Simulation summary

HISS predicts that a Si dangling bond (backed by two Si and one O) with added O near the interface of HfO2/SiO2 on Si(001) (depth 0.5 Å in the Si, lower (001) face against SiO2, interface 4) (remark: one site in one model; the site was built around H, so may be tight; a lower structure may be missing; the passivant also bonds to other atoms; includes a wider rearrangement of the stack; not checked against measurements) has an energy required to remove the O atom to a free neutral atom at fixed defect charge -1 of 6.85 eV, an energy gained on binding a free oxygen atom when the Fermi level lies at the valence band maximum of silicon of 5.05 eV, a binding energy relative to an isolated O atom with the Fermi level at Si midgap (positive = bound) of 6.10 eV and an energy required to remove O as a free atom with EF at the bottom of the Si conduction band of 6.81 eV. r2SCAN+rVV10 predicts that the band of the Ru-O stretch of O bonded to three Ru and Ti (the lower in wavenumber of 2 such; 2 modes per cell) at the reacting site after the step Ti(NMe2)4 → Ti(NMe2)3* + NMe2* on O/Ru(0001) at θ = 1/4 ML, hcp hollow sites, (2×2) (1.0 nm² supercell) (remark: such values missed their lab check in r2SCAN+rVV10; the product may have lower forms) has a ν̃_harm of the band's lowest-wavenumber component of 426 1/cm and a highest harmonic normal-mode frequency within the band of 431 1/cm. r2SCAN molecular dynamics predicts that one impact of a neutral 15 eV Ar atom on rearranged form of amorphous Si3N4 with F and NH (incident along the normal, on a line that passes 1.77 Å from H 0.7 Å above the top and 1.30 Å from N at the top, slab at 0 K) (remark: one trajectory, not a mean; a learned potential made the glass) has a residual kinetic energy of the retained atoms when the run ends at 261 fs of 4.69 eV, a ΔE_pot at end of run (261 fs) of 3.60 eV and a final energy loss to the surrounding solid through damping after 261 fs of 4.59 eV. rev-vdW-DF2//r2SCAN+rVV10 predicts that the etch step (*Ge)GeH2(OH) + H(g) → *Ge• + GeH3(OH)(g) (H• breaking the last Ge-Ge back bond) on Ge(111) with every top Ge atom bearing a single H (surface unit cell of 1.25 nm²) (remark: not checked against measurements) has an E_ads before reaction (negative = bound) of -0.04 eV, a reaction energy ΔE = E(separated products) − E(separated reactants) of -1.13 eV, a reaction energy to the adsorbed products, referenced to the separated reactants, excluding desorption of -1.35 eV and a ΔE_des of the gaseous product of 0.23 eV. r2SCAN on HSE06 geometries predicts that the sulfur–zirconium complex (SO–ZrHf) in m-HfO2 (charge -1, spin 1/2, on the O site with 3 Hf at a mean 2.08 Å, about C1 symmetry, nucleus: O with 3 Hf at 2.13 to 2.25 Å and 1 Zr at 2.18 Å, 2.18 Å from the atom with the most spin) (remark: in a test radical the isotropic part was over 25% off the all-electron value) has an isotropic hyperfine parameter a for ¹⁷O of -3.22 MHz and a ¹⁷O anisotropic hfi parameter (A∥ − a)/2 of -5.90 MHz. r2SCAN with a full core hole predicts that an O atom (of a hydroxyl; neighbours Ga at 1.86 Å (which has 4 O), Ga at 1.88 Å (5 O); H at 0.994 Å; 0.99 Å from the defect) at interstitial H (charge +1; as a hydroxyl; nearest metals Ga at 2.5 Å, Ga at 2.6 Å, Ga at 2.8 Å, Ga at 2.9 Å and In at 3.1 Å) in amorphous ternary oxide containing indium and gallium in a mole ratio of 1 to 2 (broadened by 1 eV, energy scale aligned to the experimental peak of ZnO) (remark: not checked against measurements; a learned potential made the glass; includes a lasting rearrangement of the glass) has an oxygen K-edge photoabsorption cross section at peak 1 of 3 of 1.06 Mb, an O K-edge absorption cross section at the 2nd of 3 peaks of 1.20 Mb and an oxygen K-edge X-ray absorption cross section at peak 3 of 3 of 0.78 Mb. r2SCAN with HSE06 band edges gives calcium replacing barium (CaBa) in rhombohedral BaTiO3 (R3m) (Δμi = 0 for all elements, relative to the elemental phases) (remark: not checked against measurements) an E_form (EF at midgap) of 0.33 eV and a favoured charge state with the Fermi energy at the middle of the band gap of 0.00 e. HSE06 predicts that Au on In's site in bixbyite In2O3 (Ia-3) (on the In site with 6 O neighbours at a mean 2.19 Å, net spin 1 μB at charge +1 and 0 μB at charge 0, in a metastable form at charge +1) (remark: one charge is never the lowest (negative U); the host also self-traps holes; such barriers missed their lab check, and real ones can be far lower) has a classical barrier to hole trapping by the defect in charge state 0, from configuration-coordinate curves of 0.02 eV and a hole capture barrier from Marcus theory (initial charge state 0) of 0.01 eV. PBEsol ΔSCF on r2SCAN+rVV10 geometries gives an F atom (in F4Mo; bonded to Mo) of reacted MoF6 (split into F4Mo (on Al) and 2 × F (on Al)) on Al(111) (clean surface) (at a coverage of 0.91/nm²) (remark: not checked against measurements; other products may be lower) a BE(F 1s) + Φ(adsorbate-free surface) − BE(F 1s, F bonded to Mo in MoF6 gas) of -5.15 eV. rev-vdW-DF2 predicts that the band of the Si-O stretch of OH bonded to Si (2 modes per cell) at the reacting site before the step Hf-O-H* + SiH(NMe2)3 → Hf-O-SiH(NMe2)2* + HNMe2 (earlier: HfCl4 binds at O-H and loses Cl as HCl, then H2O replaces the grafted group's Cl with OH, releasing HCl (three times)) on α-cristobalite SiO2(101) with 4.9 single silanols per nm² (1.6 nm² cell) has a bond length averaged over the stretching bonds of 1.629 Å. r2SCAN+rVV10//rev-vdW-DF2 gives adsorbed H2 reacting with adsorbed Br to give adsorbed HBr and adsorbed H on Si-terminated HfSi(210) (axes b < c < a) (remark: the same calculation in rev-vdW-DF2 missed its lab check; probably too high; no saddle, and the path may rise further) a proposed-path barrier height with the reactants adsorbed far apart as the zero of energy of 2.16 eV. HSE06 on r2SCAN+rVV10 geometries gives zinc-blende-type ZnO alloyed with Li and B at cation fractions of 4.17% and 4.17%, respectively (fully relaxed Zn44Li2B2O48 supercell, one special quasi-random structure) (remark: not checked against measurements) an energy relative to the wurtzite phase of 25.5 meV per formula unit. ωB97M-V//ωB97X-D3(BJ) predicts that the reactant complex of the gas-phase abstraction Cu(iPr-amd) + O → Cu(CH3CH(CH2)NC(CH3)NCH(CH3)CH3) + OH (triplet; iPr-amd: N,N'-diisopropylacetamidinate) (remark: not checked against measurements) has a H − H(separated reactants) at 298 K of -249.9 kJ mol⁻¹. r2SCAN on HSE06 geometries predicts that the silicon–zirconium complex (SiAl–ZrAl) in corundum (Al2O3) (charge +1, spin 1/2, about C1 symmetry, nucleus: Al with 6 O at 1.83 to 2.03 Å, 3.53 Å from the atom with the most spin) (remark: this charge is never the stable one; the isotropic part lacks core polarization) has an a_iso(²⁷Al) of 29.0 MHz and a ²⁷Al dipolar hyperfine coupling b (A∥ = a_iso + 2b) of 1.35 MHz. RPBE//rev-vdW-DF2 predicts that the reaction N2O* → N2* + O* on Ir(111) precovered with 1.9 (Cp) per nm² (1.61 nm² cell) (remark: not checked against measurements; the layer rearranges into a lower form than its reference; the layer has a lower arrangement that the search missed) has an energy of reaction with all species adsorbed separately of -1.91 eV. HSE06 gives oxygen vacancy near the a-La2O3/a-HfO2 interface (z = 1.3 Å into a-HfO2 (z = 0 at interface 1), bonding neighbors: 3 Hf, 1 La) (remark: one site in one model; a metastable level; the glass itself may hold the carrier; the defect moves or rebonds away from this site; a nearby site is lower; a lower state of another sort isn't counted; includes a wider rearrangement of the stack; a lower structure may be missing; this method missed its lab check) a defect level (+2/+1) above EV of a-La2O3 of 4.38 eV, a thermodynamic transition level (+2/+1), energy below the conduction band minimum of amorphous La2O3 of 0.34 eV, a defect level (+2/+1) above EV of a-HfO2 of 5.06 eV and a thermodynamic transition level (+2/+1), energy below the conduction band minimum of amorphous HfO2 of 0.49 eV. rev-vdW-DF2//r2SCAN+rVV10 predicts that a neutral In atom on Si's site in bromine-passivated silicon (001) surface with 2×1 periodicity (surface cell area 2.36 nm²) (remark: r2SCAN+rVV10 missed its lab check) has a segregation energy from the ninth to the top atomic layer, negative if favourable of -0.72 eV, an energy change on moving the atom from the ninth to the second layer of -0.22 eV, a third-layer segregation energy between the dimer rows, referenced to the ninth layer, negative if favourable of -0.31 eV, an E_seg, 9th → 3rd layer, under a dimer row (negative if favorable) of 0.04 eV, a ΔE_seg (L9 → L4, trough site between dimer rows), <0 favourable of -0.26 eV and an energy of the atom in the fourth layer under a dimer row relative to the ninth layer of 0.12 eV. DD-r2SCAN predicts that boron in an interstitial position (B_i) in sphalerite (ZnS) (in the lowest-energy configuration along its migration path) (remark: a rival form or path lies close; not checked against measurements) has a lowest principal value of the force dipole tensor at defect charge q = +3, Fermi level at the top of the valence band (positive when it dilates the crystal) of 18.9 eV, a second-largest principal value of the elastic dipole tensor Pij at q = +3 with the Fermi level at the valence band edge (positive sign for expansion) of 18.9 eV and a maximum eigenvalue of the elastic dipole tensor Pij for q = +3 and EF = E_VBM (positive = expansive) of 21.6 eV. ωB97X-D3(BJ) predicts that the exit-channel complex of the gas-phase silylation V(N(CH3)2)4 + SiH4 ⟶ V(N(CH3)2)3(SiH3) + HN(CH3)2 (doublet state) has a r(V–N) of the scissile bond of 2.37 Å, a V–N Mayer BO (bond cleaved in the reaction) of 0.28, a r(H–Si) of the scissile bond of 3.11 Å, a H–Si Mayer BO (bond cleaved in the reaction) of 0.00, a d(V–Si) for the bond formed by the reaction of 2.48 Å and a V-Si Mayer bond order (bond formed by the reaction) of 0.87. rev-vdW-DF2 predicts that Al(CH3)2Cl* on Al/Cu-terminated θ-CuAl2(101) (remark: this method missed its lab check on binding energies) has a harmonic Gibbs free energy of adsorption at 10 Pa and 200 °C of 0.04 eV, a harmonic Gibbs free energy of adsorption at 10 Pa and 300 °C of 0.29 eV and a harmonic Gibbs free energy of adsorption at 10 Pa and 400 °C of 0.55 eV. RPBE predicts that boron diffusion along the CSL heterointerface of Rh(111) and Ta-terminated TaN(0001) in the WC structure (16:13 coincidence cell, rotation angle 13.9°, TaN strained by 1.5% and 1.5%) (remark: the same calculation in r2SCAN missed its lab check; an idealized interface) has an interstitial B migration energy along [-101] of 1.76 eV and an interstitial B migration energy along [1-21] of 1.76 eV. r2SCAN ΔSCF on r2SCAN+rVV10 geometries predicts that a C atom (bonded to 3 C and N; C-C 1.52 to 1.53 Å, C-N 1.53 Å) of intact adsorbed SiH2(NHtBu)2 on bare (010) surface of NiSi (space group Pnma, b < a and b < c) (at a coverage of 0.44/nm²) (remark: not checked against measurements; the thin slab distorts; the surface is metastable, as it has a lower form) has a core-level C 1s binding-energy shift (relative to C bonded to N and 3 C in gaseous SiH2(NHtBu)2, after adding the adsorbate-free surface's work function) of -0.05 eV, an initial-state part of the C 1s shift (relative to C bonded to N and 3 C in gaseous SiH2(NHtBu)2, after adding the adsorbate-free surface's work function) of 1.79 eV and a final-state (screening) part of the C 1s shift (relative to C bonded to N and 3 C in gaseous SiH2(NHtBu)2, after adding the adsorbate-free surface's work function) of -1.84 eV. r²SCAN gives an O atom (bonded to 1 In and 2 Zn; 3.93 Å from the defect) at an O vacancy (charge 0; the missing O was bonded to 1 In and 2 Zn; nearest metals Zn at 1.4 Å, Zn at 1.7 Å, In at 1.9 Å, Zn at 3.4 Å and Zn at 3.5 Å) in amorphous ternary oxide containing indium and zinc in a mole ratio of 1 to 1 (remark: not checked against measurements; a learned potential made the glass; with the core hole its sign may differ) an initial-state O 1s core-level binding energy shift relative to the O average in the defect-free film of -0.15 eV and an O 1s binding energy shift without final-state effects, relative to the same atom in the absence of the defect of -0.01 eV. PBE0-D3(BJ)//ωB97X-D3(BJ) predicts that the gas-phase ligand exchange Ti(CH3)2Cp2 + SiH2Cl2 → Ti(CH3)Cp2Cl + SiH2ClCH3 (remark: not checked against measurements; part of the path wasn't followed, so the barrier may be higher) has an enthalpy of activation at 298 K (singlet pathway, from separated reactants) of 41.7 kJ mol⁻¹. r2SCAN+rVV10 on r2SCAN geometries predicts that an added Hf atom in a-Si3N4 (defect charge +1, EF at mid-gap, mean over cells (lowest-energy site in each)) (remark: not checked against measurements; a learned potential made the glass; the guest binds to a flaw of the glass in some cells; charge or spin leaves the guest in some cells) has a formation energy in the Hf-rich limit (bulk Hf reference) of -0.18 eV and an incorporation energy relative to an isolated Hf atom of -6.87 eV. PBE0-D3(BJ) on r2SCAN+rVV10 geometries gives the reaction La-O + NH3 → La-NH2 + H-O of one molecule with one La-O bond in La2O3 in non-crystalline form (site: one bond selected for low TS energy, length: 2.55 Å, attacked La neighbours: 6 O, leaving O neighbours: 4 La, angles to the bond at O: 89°, 94°, 122°) (remark: the same calculation in r2SCAN+rVV10 missed its lab check on reaction energies; a learned potential made the glass; other bonds change too; the search is unsure in glasses with a metal; the attacked bond doesn't fully break) an E(product) − E(empty glass) − E(free molecule) of -0.47 eV. RPBE//rev-vdW-DF2 gives SiH2I2 adsorbate on tetragonal MoSi2(112) (Si termination) precovered with N(CH3)2 at 4.0 nm⁻² (1.24 nm² surface supercell) (remark: the same calculation in rev-vdW-DF2 missed its lab check on clean surfaces) an E_ads (negative if bound) of 0.22 eV and an adsorption energy penalty vs. the clean surface (positive = weaker binding) of 0.04 eV. HSE06 predicts that near-interface Zn_Hf in an a-HfO2/a-InGaZn4O7 stack (z = 1.7 Å into a-HfO2 (z = 0 at interface 1), bonding neighbors: 7 O) (remark: one site in one model; the glass itself may hold the carrier; includes a wider rearrangement of the stack; this method missed its lab check) has a defect level (-1/-2) above EV of a-InGaZn4O7 of 0.84 eV, a thermodynamic transition level (-1/-2), energy below the conduction band minimum of amorphous InGaZn4O7 of 1.64 eV, a defect level (-1/-2) above EV of a-HfO2 of 0.59 eV and a thermodynamic transition level (-1/-2), energy below the conduction band minimum of amorphous HfO2 of 4.96 eV. r²SCAN predicts that lithium replacing indium (LiIn) in zinc-blende InP (charge -2, atom: In with 4 P at 2.52 to 2.58 Å, 4.1 Å from the defect) has a ground-state partial charge on indium from Bader analysis of 0.81 e and an In Bader charge variation ΔQ with respect to the perfect lattice of -0.01 e. r2SCAN+rVV10 predicts that a short-circuited Pt(111)/Hf0.5Zr0.5O2(111)/Pt(111) capacitor with the film in the ferroelectric Pca2_1 phase (6 cation planes thick, ordered alloy, fcc Pt strained to fit the film, abrupt single-domain model, polarization counted from cubic fluorite, with 1/2 O removed and 1/2 N added for each outermost cation at its top interface, polarized toward the top interface) (remark: not checked against measurements; an electrode reconstructed) has a normal component of the zero-field polarization for the geometry of the film's central layers, measured from centrosymmetric cubic fluorite of 29.9 μC/cm², an electric displacement field (D) at the film midplane of 29.3 μC/cm² and an out-of-plane strain at the film center relative to bulk with the same in-plane lattice parameters of 0.1 %. PBE0-D3(BJ)/SMD//B3LYP-D4 gives the aqueous cleavage of the W-N bond of WO2(OH)-NHWO2OH (a cluster model of the oxidised surface of a nitride of W) by HF (3 further explicit waters, etchant at 1 mol/L, a path on which the metal first binds the new group) (remark: this method missed its lab check; includes the metal's uptake of water; the metal may hold too few waters; forms with a further bridge, which can be much lower, were left out) a relative Gibbs energy of the pre-reactive complex (25 °C, separated reactants as zero) of -19.3 kJ mol⁻¹, a ΔG of TS1 for W-F bond formation at 25 °C with respect to the separate reactants of -4.4 kJ mol⁻¹, a free energy at 25 °C of the intermediate with the bond unbroken and a new non-aqua ligand on the metal centre, relative to the isolated reactants of -7.7 kJ mol⁻¹ and a ΔG of the product complex vs. separated reactants (25 °C) of -100.5 kJ mol⁻¹. optB88-vdW//rev-vdW-DF2 gives the reaction N2O* → NO* + N* on Rh(111) precovered with 9.9 CO per nm² (1.01 nm² cell) (remark: the same calculation in rev-vdW-DF2 missed its lab check on clean surfaces' barriers; the barrier may be too high, as the path starts above the reactants' lowest state; the barrier may be too low, as DFT didn't follow the whole path; an earlier saddle may be higher) an activation energy from the adsorbed reactant of 0.77 eV, an ETS − E(separately adsorbed products) of 1.46 eV, an ETS − E(gas-phase reactant) of 0.19 eV and a TS energy shift, covered minus clean surface, gas-referenced of 0.57 eV.